| compound | symmetry | functional | result |
|---|---|---|---|
| trigonal Os₃As₂ | P3̄m1 | hybrid DFT (HSE06) | elastic stiffness c33 297.6 GPa; elastic stiffness c44 116.2 GPa; Poisson's ratio (Hill) 0.362; vL (polycrystal) 4.758 km s⁻¹; transverse sound velocity vt of the polycrystalline aggregate 2.213 km s⁻¹; θD from the mean sound velocity 298.9 K |
| TaRu2Al3 | P4mm | DFT (PBEsol) | elastic stiffness c33 264.4 GPa; elastic stiffness c44 123.5 GPa; directionally averaged bare plasma frequency 2.871 eV; Drude plasma frequency for light polarized in the basal plane 3.190 eV; free-carrier plasma energy in the c direction 2.091 eV; ⟨ρλ⟩ (orientational average) 22.18 10⁻¹⁶ Ω m² |
| hexagonal TiRhP | P6̄2m | DFT (PBEsol) | elastic stiffness c33 325.3 GPa; elastic stiffness c44 112.2 GPa; Poisson's ratio (Hill) 0.295; vL (polycrystal) 7.018 km s⁻¹; transverse sound velocity vt of the polycrystalline aggregate 3.787 km s⁻¹; θD from the mean sound velocity 528.8 K |
| tetragonal La₂Cu | I4/mcm | DFT (PBEsol) | elastic stiffness c33 34.41 GPa; elastic stiffness c44 4.50 GPa; directionally averaged bare plasma frequency 3.614 eV; Drude plasma frequency for light polarized in the basal plane 3.567 eV; free-carrier plasma energy in the c direction 3.707 eV; ⟨ρλ⟩ (orientational average) 12.91 10⁻¹⁶ Ω m² |